Simulation summary

Compound & Symmetry & Case & Method & Remark & Result \\
\hline
the reaction Co(tmeda)(C2H4)* → Co(tmeda)* + C2H4* on Co(0001) & - & tmeda: tetramethylethylenediamine & harmonic transition-state theory on RPBE//rev-vdW-DF2 & - & lg(k_fwd/s⁻¹) at 200 °C 12.0; lg(k_fwd/s⁻¹) at 300 °C 12.1; lg(k_fwd/s⁻¹) at 400 °C 12.2; 300 °C reverse rate constant per site at unit coverages, log10(k/s⁻¹) 5.1 \\
bare anatase TiO2(101) & - & one impact of a neutral 25 eV Ar atom, normally incident, aim offset 0.1 Å from the highest Ti atom, line passing O (at the top) at 1.58 Å and Ti (0.9 Å below the top) at 0.10 Å, slab 0 K & r²SCAN & not checked against measurements; one trajectory, not a mean & E_final − E_initial (relaxed slab + outgoing species at rest vs. untouched slab + free projectile) 2.63 eV \\
CoCp2 adsorbed on bare monoclinic HfO2(001) & - & molecularly adsorbed at 0.95 per nm² & r²SCAN+rVV10 & not checked against measurements; partly dissociated, with a bond stretched by over 18%; the surface is metastable, as it has a lower form; a bond of the surface opens & E_ads (negative for stable adsorption) -1.18 eV \\
GaN(0001) with 75% OH and 25% H2O on the top-layer Ga sites & - & C atom (in C5HF6O2, which has no bond to the surface; bonded to O and 2 C; one of 2 alike) of reacted hexafluoroacetylacetone (enol) (split into C5HF6O2 (with no bond to the surface) and H (on O)), adsorbate coverage of 0.95 per nm² & r²SCAN ΔSCF on r²SCAN+rVV10 geometries & its lab check passed, but had no case like this; the slab has an unscreened polarization field; the surface is metastable, as it has a lower form; the slab's own field lowers the top's lines by roughly 0.2 eV against the substrate's; other products may be lower; less sure, as electrons probably drifted into a level that the hole pulls down & EB(C 1s) (adsorbate-free surface E_vac = 0, calibrated to one experimental line) 292.19 eV \\
gaseous 1,2,4-triazole & - & N atom (bonded to 2 C), molecule in isolation & CCSD(T) with a fixed core hole on r²SCAN+rVV10 geometries & - & N 1s CLS relative to N coordinated to 3 H in an isolated NH3 molecule -0.48 eV \\
SiO2 on the (0001) and (000-1) surfaces of 4H-SiC & - & C atom (bonded to 1 C at 1.52 Å and 3 Si at 1.97 to 1.98 Å; 1.6 Å from the defect's centre; 3.2 Å into the 4H-SiC from the interface at the C face (000-1) of 4H-SiC) at a Si vacancy (charge +2; 3.8 Å into the 4H-SiC from the interface at the C face (000-1) of 4H-SiC) in a stack & HSE06 ΔSCF & atoms' shifts narrowly missed their lab check; one small model of the interface; atoms move off their sites & C 1s chemical shift relative to the same atom in the absence of the defect 1.91 eV \\
polar orthorhombic (Pca21) ZrO2 with Ga on 6.25% of the cation sites and compensating vacancies on 1.56% of the O sites & - & (001) film at -3% biaxial strain, one quasi-random Zr30Ga2O63 cell, lowest unconstrained path found for polarization reversal in 32 formula units & LDA & not checked against measurements; the path passes a structure below both polar states & ferroelectric switching energy barrier 29.0 meV per formula unit \\
single W adatom on the Al(111) surface alloy with 25 at.% Ag in the outermost layer & - & - & PBEsol & the same calculation in r2SCAN+rVV10 missed its lab check on metal adatoms; the adatom is metastable, as it's lower once it enters or rearranges the surface; functionals disagree on its spin; the added element's arrangement is assumed & adatom binding energy relative to the free atom (negative = bound) -3.997 eV \\
NbC & Fm-3m, #225 & Cl_i center, alternative low-energy site, Cl kicks out a host C atom and occupies its site, coordinated by 6 Nb and 7 C, 0.12 Å from the nearest ideal C position, with host C displaced off-lattice & r²SCAN & - & partial charge on chlorine from Bader analysis -0.81 e; Bader atomic volume of chlorine 15.0 Å³ \\
hydroxylated wurtzite-phase ZnO(10-10) carrying 3.0 terminal and 3.0 bridging OH with 3.0 co-adsorbed H2O per nm² & - & C atom (in C4H10AlO; bonded to 3 H and Al) of the adsorbed product of the step O-H* + AlMe2(OiPr) → O-AlMe(OiPr)* + CH4, adsorbate coverage of 0.75 per nm² & r²SCAN ΔSCF on r²SCAN+rVV10 geometries & its lab check passed, but had no case like this; the product may have lower forms & EB(C 1s) (adsorbate-free surface E_vac = 0, calibrated to one experimental line) 288.27 eV \\
Ga2O3 in the amorphous state & - & O atom (bonded to 3 Ga at 1.90 to 1.93 Å), non-defective cell, melt-quench realization 6 & HSE06 on r²SCAN geometries & such values missed their lab check; a learned potential made the glass & ¹⁷O C_Q 4.91 MHz \\
α-cristobalite SiO2(101) with 4.9 single silanols per nm² & - & band of the O-H stretch of OH bonded to Hf and Si (one mode per cell) at the reacting site after the step La-O-H* + HfCl4 → La-O-HfCl3* + HCl (earlier: LaCp3 binds at O-H and loses Cp as CpH, then H2O replaces the grafted group's Cp with OH, releasing CpH (twice)), 1.6 nm² cell & rev-vdW-DF2 & the product may have lower forms & mean bond length ⟨r⟩ of the stretching bonds 0.984 Å \\
free-standing fluorite (Fm-3m) CeO2(100) slab with 6 cation layers & - & with 1 adsorbed HF per face in a 29 Å² surface unit cell & r²SCAN+rVV10 & not checked against measurements & mean cation–F bond length for 2-coordinate F at the surface 2.36 Å; average Bader charge on surface F atoms bonded to 2 cations -0.77 e; mean cation–O bond length for 2-coordinate O at the surface 2.10 Å; average Bader charge on surface O atoms bonded to 2 cations -1.02 e; mean cation–O bond length for 4-coordinate O at the surface 2.41 Å; average Bader charge on surface O atoms bonded to 4 cations -1.21 e \\
breaking of the Si-O bond in a cluster model of SiO2, Si(OSiH3)3-OH, on reaction with NH2O⁻ in the aqueous phase & - & 3 added explicit waters, c(etchant) = 1 mol/L, along the associative path & B3LYP-D4/C-PCM & this method missed its lab check & Gibbs free energy increase at 25 °C between the two points that define the ωB97M-V barrier 105.0 kJ mol⁻¹ \\
Rh(111) (clean surface) & - & ordered monolayer of the amine C18H39N (R-NH2 → RNH2*, R = octadecyl), 5.36 × 10¹⁴ molecules/cm², 1 per cell & optB88-vdW on rev-vdW-DF2 geometries & this kind of calculation missed its lab check; such changes were mostly too negative; noisy by about 0.05 eV & overlayer-induced change in work function ΔW -3.37 eV \\
(001)-oriented polar orthorhombic ZrO2 (space group Pca2_1) between short-circuited titanium-terminated TiN(111) electrodes & - & 8 cation planes thick, rock-salt TiN strained to fit the film, abrupt single-domain model, polarization counted from cubic fluorite, with 1/2 O added for each outermost cation at its top interface, polarized away from the top interface & r²SCAN+rVV10 & not checked against measurements & out-of-plane strain ε33 at the film's midplane (reference: bulk at the same in-plane lattice) 0.1 %; bulk ⟨Δz⟩ (mean out-of-plane polar cation–anion offset) 0.29 Å \\
out-diffusion of F toward the Ni-terminated δ-Ni2Si(100) surface & - & cell axes ordered b < a < c, 5.7 atoms/nm² of F (3 per cell), weakest-bound adatom, from the most stable site no deeper than 2.15 Å out to the most stable surface site, remaining adatoms on the surface & BEEF-vdW on rescaled rev-vdW-DF2 geometries & not checked against measurements; the saddle leads to a state with another adatom moved; not the effective barrier, as the route passes a lower minimum that would trap the atom & saddle-point energy relative to the initial site, ZPE not included 0.19 eV \\
bare β-Si3N4 (0001) surface & - & O atom (in CHO; bonded to C, and to Si of the surface) of reacted HCOOH (split into OH (on Si) and CHO (on N and Si)), adsorbate coverage of 0.67 per nm² & r²SCAN on r²SCAN+rVV10 geometries & the surface is metastable, as it has a lower form; other products may be lower & Bader effective charge of oxygen in the ground state -1.35 e \\
surface reaction CH2NCH2_ads → CH2NCH_ads + H_ads on single-crystal Pt(111) & - & - & r²SCAN+rVV10//rev-vdW-DF2 & the same calculation in rev-vdW-DF2 missed its lab check & Ea from the adsorbed reactant 0.77 eV \\
the gas-phase abstraction Cu(P(CH3)3)(acac) + O → Cu(CH3C(O)CHC(CH2)O)(P(CH3)3) + OH & - & acac: acetylacetonate & r²SCAN-D4//ωB97X-D3(BJ) & the same calculation in ωB97M-V missed its lab check on transition metals' reaction enthalpies & heat of reaction ΔH at 298 K -63.4 kJ mol⁻¹ \\
amorphous gallium-zinc oxide (1:2 Ga:Zn) & - & Zn atom (neighbours O at 2.00, 2.00, 2.02, 2.13 and 2.23 Å; nearest metal Ga at 2.99 Å; 4.88 Å from the defect) at an O vacancy holding one H (charge 0; as H on metal; the missing O was bonded to 1 Ga and 2 Zn; nearest metals Zn at 1.7 Å, Ga at 1.9 Å, Zn at 2.3 Å, Zn at 3.2 Å and Zn at 3.4 Å) & HSE06 on r²SCAN geometries & not checked against measurements; a learned potential made the glass; it may ionize in a larger cell; the isotropic part lacks core polarization; this form is never the stable one in HSE06 & ⁶⁷Zn Fermi contact coupling constant 15.6 MHz; smallest-magnitude principal component of the zinc-67 hyperfine interaction 14.8 MHz; intermediate-magnitude principal value of the ⁶⁷Zn hyperfine tensor 15.0 MHz; principal ⁶⁷Zn hyperfine coupling constant of largest magnitude 17.0 MHz \\
amorphous In-Ga-Zn-O (In:Ga:Zn = 2:3:1) & - & O atom (bonded to 2 Ga and 1 Zn; 2.83 Å from the defect) at an O vacancy holding one H (charge +1; as H on metal; the missing O was bonded to 1 In and 2 Ga; nearest metals Ga at 1.8 Å, In at 1.9 Å, Ga at 2.8 Å, Ga at 3.3 Å and Ga at 3.4 Å) & HSE06 on r²SCAN geometries & such values missed their lab check; a learned potential made the glass & ¹⁷O C_Q 5.31 MHz \\
reaction Hf(N(CH3)2)3(Cp)* + H* → Hf(N(CH3)2)3* + CpH* on Hf/N-terminated HfN(100) & - & - & optB88-vdW//rev-vdW-DF2 & the same calculation in rev-vdW-DF2 missed its lab check; the path may rise further; only an estimate, as no saddle converged & activation energy relative to the separately adsorbed reactants 2.84 eV \\
the reaction Cu(P(CH3)3)(Cp)* → Cu(Cp)* + P(CH3)3* on Al-terminated θ-CuAl2(001) precovered with 3.3 (Cp) per nm² & - & 1.83 nm² cell & rev-vdW-DF2 & this method missed its lab check on clean surfaces' barriers; the barrier may be far too high, as the path may not begin at the reactant's lowest pose; the layer rearranges into a higher form than its reference, and a lower one may exist; the search may have missed a lower arrangement of the layer; it binds differently on the clean surface & transition-state energy relative to that on the clean surface, both referenced to the gas phase 2.00 eV \\